DFT results

Ga5PSb4 [#8] by r2SCAN → P-site bond length averaged over the 4 nearest neighbours 2.428 Å
Ga3P2Sb [#8] by r2SCAN → P-site bond length averaged over the 4 nearest neighbours 2.407 Å
CdPO2Cl [P21/m] by r2SCAN → P-site bond length averaged over the 4 nearest neighbours 1.823 Å
In2GaAs2P [#8] by r2SCAN → P-site bond length averaged over the 4 nearest neighbours 2.510 Å
SrZrP2O8 [#12] by r2SCAN → P-site bond length averaged over the 4 nearest neighbours 1.538 Å
In5Al3P8 [Cm] by HSE06 → P-site bond length averaged over the 4 nearest neighbours 2.486 Å
zinc diphosphate [#15] by r2SCAN → P-site bond length averaged over the 4 nearest neighbours 1.540 Å
Mg2AsP3 [C2] by HSE06 → P-site bond length averaged over the 4 nearest neighbours 2.417 Å